First-principles data

According to PBEsol+D3, Cd3Hg2S3Se2 (space group R3m) (-1.5% biaxial strain in (0001), no Poisson relaxation) has an energy relative to the unstrained structure of 5.814 meV/atom and an average in-plane stress (tensile positive) of -2.544 GPa.

At the SevenNet-0 (machine-learned potential) level, Si3C (space group P-4m2) ((001)-plane biaxial strain: +3.6%) (remark: doubtful: it relaxed to a cell whose proportions differ from the given one's by over 8%) shows an energy relative to the unstrained structure of 15.17 meV/atom and an average in-plane stress (tensile positive) of 4.768 GPa.

At the DFT-PBE level, ScInN2 (space group C2/m) (under uniaxial strain of +1.6% in the [001] direction) shows an energy relative to the unstrained structure of 2.334 meV/atom and a uniaxial stress σ (positive in tension) of 3.882 GPa.

According to PBE+D3(BJ), WMo3S8 (space group Cm) (-1% uniaxial strain along [010]) has an energy relative to the unstrained structure of 1.321 meV/atom and a uniaxial stress σ (positive in tension) of -2.312 GPa.